| Crystal | Space group | System | observed | Method | Remark | Result |
|---|---|---|---|---|---|---|
| WMoO6 | P4cc | +1.5% uniaxial strain along [001] | - | AM05 | - | calculated lowest direct bandgap 0.690 eV |
| tetragonal GeO2 | - | - | optical gap = 5.35 eV (rutile, direct-allowed transition) | GW (G0W0@PBE) | - | calculated band gap E_g 3.1 eV |
| tetragonal Al2Cu | I4/mmm, no. 139 | pressurized to 12 GPa | Al2Cu (Al2Cu type, I4/mcm) at ambient pressure: band gap = 0 eV (a metal, no gap) | r2SCAN | - | calculated band gap E_g 0.0 eV |
| triclinic Na4Ti3Cr2O12 | P1, no. 1 | - | - | r2SCAN | - | largest on-site spin moment 2.160 μB |
| monoclinic InAlB2N4 | Pm, no. 6 | - | - | r2SCAN | - | effective mass of electrons 0.37 mₑ |
| tetragonal LiAgGa2S4 | I-42m, no. 121 | (001)-plane biaxial strain: +2.4% | - | PET-OMat-S+D3(BJ) (machine-learned potential) | - | atomic volume 21 Å³/atom |
| trigonal MgHg7S6Se2 | P3m1, no. 156 | - | - | PET-MAD-S 1.6 (machine-learned potential) | without LO-TO splitting | maximum zone-center phonon frequency (no LO-TO splitting) 350 cm-1 |
| Sr2ZrRuO6 | P4/mmm | at 8 GPa | - | PET-OMat-S (machine-learned potential) | - | atomic volume 13 Å³/atom |